Simulation summary

DFT-r2SCAN predicts that an O atom (bonded to 2 In and 2 Zn; 3.28 Å from the defect) at an O vacancy (charge +2; the missing O was bonded to 3 In and 1 Zn; nearest metals Zn at 1.7 Å, In at 2.6 Å, In at 2.7 Å, In at 2.8 Å and Zn at 3.2 Å) in amorphous ternary oxide containing indium and zinc in a mole ratio of 1 to 3 (remark: such values missed their lab check; a learned potential made the glass; includes a lasting rearrangement of the glass; the sign means little, as η is near 1) has a quadrupole coupling C_Q of ¹⁷O of -2.24 MHz and a field-gradient asymmetry η of 0.98.
rev-vdW-DF2 gives adsorbed CNH on Ni(111) a shortest bond from adsorbate C to surface Ni of 1.92 Å, a C-N bond length within the adsorbate of 1.24 Å and a N-H bond length within the adsorbate of 1.02 Å.
transition-state theory on rev-vdW-DF2//r2SCAN+rVV10 (no better than guessing on published processes) predicts that the initial uptake of HfCl4 after the inhibitor (dimethylamino)trimethylsilane (100 Pa; a layer with a one-molecule gap in each cell wherever it stays) on Co(0001), with a full layer of H in fcc hollows versus amorphous SiO2 with 4.1 OH per nm² (p_precursor = 10 Pa) (remark: this method missed its lab check on sticking probabilities; first steps on ideal surfaces, not a film's selectivity; one patch of a glass that a learned potential made; the limits are for a further step that takes 1 s or no time; the slab has a lower form; this approach missed its lab check on selectivity; uptake on H-covered Co may be too high; uptake on SiO2 may be too high) has a lower limit of log10 of the uptake rate on H-covered Co over that on SiO2 (150 °C) of -20.5, a lower limit of log10 of the uptake rate on H-covered Co over that on SiO2 (250 °C) of -18.9, a upper limit of log10 of the uptake rate on H-covered Co over that on SiO2 (150 °C) of -8.4 and a upper limit of log10 of the uptake rate on H-covered Co over that on SiO2 (250 °C) of -6.9.
r2SCAN+rVV10 gives H₂S/Ge(111)-(2×2) adatom/rest-atom reconstruction (bare) (undissociated, 0.60 molecules/nm²) (remark: this method missed its lab check; at best metastable, as a reacted form is lower in r2SCAN+rVV10) an adsorption energy (negative if bound) of -0.31 eV.
LAK on r2SCAN geometries gives an H atom (of a hydroxyl; nearest O at 1.001 and 1.71 Å; its O has Ga at 2.04 Å (which has 5 O), Zn at 2.16 Å (5 O), In at 2.18 Å (6 O)) at interstitial H (charge +1; as a hydroxyl; nearest metals Zn at 2.3 Å, Ga at 2.4 Å, Zn at 2.4 Å, In at 2.6 Å and Zn at 2.7 Å) in a-InGaZnO₄ cooled at a rate of 3 × 10¹² K/s (remark: such values missed their lab check, which had only other elements; a learned potential made the glass) a quadrupole coupling C_Q of ²H of 0.187 MHz and a field-gradient asymmetry η of 0.03.
DFT-r2SCAN gives Cl at the Σ7 (321)[-111] symmetric tilt grain boundary in fcc Cu (substituting for Cu 1.6 Å from the boundary plane, one solute atom per 0.96 nm²) (remark: this method missed its lab check) a segregation energy from a substitutional site in bulk Cu (negative if bound) of -0.83 eV.
DFT-HSE06 gives a phosphorus-on-hafnium substitution (P_Hf) in hafnium silicate (HfSiO₄) (I4₁/amd) (remark: this method missed its lab check) a highest stable charge of 1 e and a lowest stable charge of -3 e.
r2SCAN ΔSCF predicts that an O atom (neighbours Ga at 1.86 Å (which has 4 O), In at 2.18 Å (4 O), In at 2.19 Å (5 O), Zn at 2.22 Å (4 O); 2.68 Å from the defect) at an O vacancy holding one H (charge +1; as H on metal; the missing O was bonded to 2 Ga and 1 Zn; nearest metals Ga at 1.8 Å, Zn at 1.9 Å, Ga at 2.6 Å, Ga at 2.7 Å and Ga at 3.7 Å) in amorphous indium gallium zinc oxide with an atomic ratio of In:Ga:Zn = 2:1:1 (remark: not checked against measurements; a learned potential made the glass; without the cell's charged background, about 0.2 eV higher per unit of positive charge) has a core-level O 1s binding-energy shift (relative to its element's mean in the defect-free film) of 0.72 eV.
harmonic transition-state theory on r2SCAN+rVV10//rev-vdW-DF2 gives the reaction TaNF* + H* → TaN* + HF* on N-terminated ε-TaN(10-11) (remark: the same calculation in rev-vdW-DF2 missed its lab check on barriers; a reactant or product has no intact minimum) a log10 of the forward rate constant in s⁻¹ (200 °C, per site at unit coverages) of -29.5, a log10 of the forward rate constant in s⁻¹ (300 °C, per site at unit coverages) of -21.9 and a log10 of the forward rate constant in s⁻¹ (400 °C, per site at unit coverages) of -16.6.
r2SCAN+rVV10 predicts that one Ni atom on free-standing pristine monolayer 1T-SnS2 (remark: not checked against measurements) has a barrier to pass through the sheet from where it lands of 2.20 eV.
HSE06 on r2SCAN geometries predicts that an In atom (bonded to 5 O at 2.06 to 2.34 Å) in amorphous indium gallium zinc oxide with an atomic ratio of In:Ga:Zn = 1:1:2 (sample 5, generated by quenching, no defect introduced) (remark: such values missed their lab check, which had only other elements; a learned potential made the glass) has a quadrupole coupling C_Q of ¹¹⁵In of -185 MHz.
ωB97M-V//ωB97X-D3(BJ) predicts that the dissociation of NH₂OH⁺ into NH₂⁺ and OH in the gas phase (parent molecule: hydroxylamine) (remark: not checked against measurements) has a dissociation energy at 0 K of 4.73 eV.